{"compound": "ligand redistribution Sc(CH3)2Br(g) + Al(CH3)3(g) → Sc(CH3)3(g) + Al(CH3)2Br(g)", "method": "PBE0-D3(BJ)//ωB97X-D3(BJ)", "remark": "not checked against measurements", "reaction enthalpy at 298 K [kJ/mol]": 69.4}
{"compound": "insertion reaction SiH(CH3)3 + GeH2 → CH3Si(CH3)2GeH3 in the gas phase", "method": "PW6B95-D3(BJ)//ωB97X-D3(BJ)", "reaction enthalpy at 298 K [kJ/mol]": -170.1}
{"compound": "gas-phase reaction Si(OCH3)3(CH2CH2CH3) + Si(OH)(OSiH3)3 → Si(OH)(OCH3)2(CH2CH2CH3) + Si(OCH3)(OSiH3)3", "system": "second reactant: a molecular model of a lone silanol; surface modeled: silica", "method": "r2SCAN-D4//ωB97X-D3(BJ)", "remark": "not checked against measurements", "reaction enthalpy at 298 K [kJ/mol]": -5.6}
{"compound": "reaction of Al(CH3O)2(CH3) with CH3OH to form Al(CH3O)3 and CH4 in the gas phase", "method": "PBE0-D3(BJ)//ωB97X-D3(BJ)", "reaction enthalpy at 298 K [kJ/mol]": -120.3}